Simulation summary

We ran r²SCAN on ScSbS3 (Pnma) and found that its formation energy with respect to competing phases is 1 meV per atom.
When Sr7Si21N32 (No. 6) is calculated with r²SCAN, the formation energy with respect to competing phases is 31 meV per atom.
When BiInSn6Te8 (Fm-3m) is calculated with r²SCAN, the formation energy with respect to competing phases is 20 meV per atom and the density of states at the Fermi energy is 0.00 per eV per atom.
When Ba2CdAs2 (No. 59) is calculated with r²SCAN, the formation energy with respect to competing phases is 34 meV per atom.
We ran r²SCAN on Zr(CN2)2 (No. 136) and found that its formation energy with respect to competing phases is 96 meV per atom.
We ran r²SCAN+rVV10 on ScInSe2 (No. 194) and found that its formation energy with respect to competing phases is 32 meV per atom.
We ran r²SCAN on AcBi12Sc11O36 (No. 1) (remark: with spin-orbit coupling) and found that its formation energy with respect to competing phases is 41 meV per atom.
We ran r²SCAN on Pd2ZnSi (No. 4) and found that its formation energy with respect to competing phases is 0 meV per atom and its density of states at the Fermi energy is 0.24 per eV per atom.
When KAu (No. 221) is calculated with r²SCAN+rVV10 (remark: with spin-orbit coupling), the formation energy with respect to competing phases is 66 meV per atom.
When K4Na2(O2)3 (Pbca) is calculated with HSE06+D3, the formation energy with respect to competing phases is 19 meV per atom.
We ran r²SCAN on CuMg8Zn6AlSe16 (No. 121) and found that its formation energy with respect to competing phases is 31 meV per atom.
We ran r²SCAN on Li2HgSiC2 (No. 122) and found that its formation energy with respect to competing phases is 561 meV per atom.